Simulation summary

## clean Ge(100)-p(2×2) surface with asymmetric dimers, C atom (bonded to H and 2 C; C-C 1.36 to 1.48 Å) of intact adsorbed Pt(MeCp)Me3, adsorption density 0.78 nm⁻²
HSE06 ΔSCF on r²SCAN+rVV10 geometries results
remark: its lab check passed, but had no case like this; partly dissociated, with a bond stretched by over 18%; at best metastable, as a reacted form is lower; less sure, as electrons probably drifted into a level that the hole pulls down
C 1s BE (vs. E_vac of the adsorbate-free surface, one-point calibration to experiment): 288.90 eV

## pristine monoclinic HfO₂(001), C atom (bonded to 2 C and F) of intact adsorbed hexafluorobutadiene, adsorption density 0.95 nm⁻²
PBEsol ΔSCF on r²SCAN+rVV10 geometries results
remark: its lab check passed, but had no case like this; the surface is metastable, as it has a lower form; at best metastable, as a reacted form is lower; a bond of the surface opens
C 1s BE (vs. E_vac of the adsorbate-free surface, one-point calibration to experiment): 292.74 eV

## Ta₂O₅ (amorphous, 4.7 surface OH per nm²), C atom (in C8H20N2OTa; bonded to N and 3 C) of the adsorbed product of the step O-Ta(NtBu)(NEt2)2* + H2O → O-Ta(NtBu)(NEt2)(OH)* + HNEt2 (earlier: Ta(NtBu)(NEt2)3 binds at O-H and loses NEt2 as HNEt2), adsorption density 0.79 nm⁻²
HSE06 ΔSCF on r²SCAN+rVV10 geometries results
remark: its lab check passed, but had no case like this; one small patch, and a learned potential made the glass; the surface is metastable, as it has a lower form; the product may have lower forms
C 1s BE (vs. E_vac of the adsorbate-free surface, one-point calibration to experiment): 290.46 eV

## monoclinic ZrO₂(-111) hydroxylated to 4.5 bridged OH groups/nm², C atom (bonded to H and 3 F) of intact adsorbed CHF3, adsorption density 0.75 nm⁻²
r²SCAN ΔSCF on r²SCAN+rVV10 geometries results
remark: its lab check passed, but had no case like this; less sure, as electrons probably drifted into a level that the hole pulls down
C 1s BE (vs. E_vac of the adsorbate-free surface, one-point calibration to experiment): 297.59 eV

## chlorinated α-Al₂O₃ (0001), terminal Cl at 5.1 nm⁻², bridging OH at 5.1 nm⁻², C atom (in C4H12NSi; bonded to 2 H, N and C; one of 2 alike) of the adsorbed product of the step O-H* + SiH2(NEt2)2 → O-SiH2(NEt2)* + HNEt2, adsorption density 0.73 nm⁻²
PBEsol ΔSCF on r²SCAN+rVV10 geometries results
remark: its lab check passed, but had no case like this; the product may have lower forms
C 1s BE (vs. E_vac of the adsorbate-free surface, one-point calibration to experiment): 291.67 eV

## CH₃-terminated Si(111) (one CH₃ per surface Si atom), surface C atom (bonded to 3 H, and to F of the adsorbate; 3.1 Å above the adsorbate-free surface's top heavy atom) beside reacted XeF2 (split into Xe (with no bond to the surface), CH3F (with CH3 from the slab, with no bond to the surface) and F (on Si)), adsorption density 0.87 nm⁻²
r²SCAN ΔSCF on r²SCAN+rVV10 geometries results
remark: its lab check passed, but had no case like this; other products may be lower; less sure, as electrons probably drifted into a level that the hole pulls down
C 1s BE (vs. E_vac of the adsorbate-free surface, one-point calibration to experiment): 292.03 eV

## clean InAs(110), C atom (in C6H14N; bonded to H, N and 2 C; one of 2 alike) of the adsorbed product of the step SiH3(NiPr2) → SiH3* + NiPr2*, adsorption density 0.64 nm⁻²
r²SCAN ΔSCF on r²SCAN+rVV10 geometries results
remark: its lab check passed, but had no case like this; the product may have lower forms
C 1s BE (vs. E_vac of the adsorbate-free surface, one-point calibration to experiment): 289.71 eV

## adsorbate-free hexagonal La₂O₃(0001), C atom (bonded to N and 2 C, and to La of the surface) of intact adsorbed aniline, adsorption density 0.83 nm⁻²
r²SCAN ΔSCF on r²SCAN+rVV10 geometries results
remark: its lab check passed, but had no case like this; a little less sure, as it converged slowly
C 1s BE (vs. E_vac of the adsorbate-free surface, one-point calibration to experiment): 290.95 eV

## pristine Co(0001), C atom (bonded to 3 H and Ga, and to Co of the surface) of intact adsorbed GaMe3, adsorption density 1.19 nm⁻²
PBEsol ΔSCF on r²SCAN+rVV10 geometries results
remark: its lab check passed, but had no case like this; at best metastable, as a reacted form is lower
BE(C 1s) relative to the Fermi edge with single-line experimental calibration: 283.12 eV

## bare Rh(111), C atom (in C2H6Al; bonded to 3 H and Al, and to Rh of the surface) of the adsorbed product of the step AlMe3 → AlMe2* + Me*, coverage 1.01 per nm²
r²SCAN ΔSCF on r²SCAN+rVV10 geometries results
remark: its lab check passed, but had no case like this; the product may have lower forms
BE(C 1s) relative to the Fermi edge with single-line experimental calibration: 283.58 eV

## (0001) surface of β-Si₃N₄ with NH₂ and NH coverages of 6.0 and 6.0 nm⁻², C atom (in a molecule with no bond to the surface; bonded to H, 2 C and Hf; one of 10 alike) of intact adsorbed HfCp2Cl2, adsorption density 0.67 nm⁻²
r²SCAN ΔSCF on r²SCAN+rVV10 geometries results
remark: its lab check passed, but had no case like this
C 1s BE (vs. E_vac of the adsorbate-free surface, one-point calibration to experiment): 289.14 eV

## F/AlN(0001) at θ = 0.75 F per surface Al, C atom (bonded to 2 H, C and Zn, and to Al of the surface; C-C 1.55 Å, C-Zn 1.98 Å, C-surface Al 2.27 Å) of intact adsorbed ZnEt2, adsorption density 1.00 nm⁻²
HSE06 ΔSCF on r²SCAN+rVV10 geometries results
remark: its lab check passed, but had no case like this; the slab has an unscreened polarization field; the slab's own field lowers the top's lines by roughly 0.55 eV against the substrate's; at best metastable, as a reacted form is lower; a bond of the surface opens
C 1s BE (vs. E_vac of the adsorbate-free surface, one-point calibration to experiment): 291.05 eV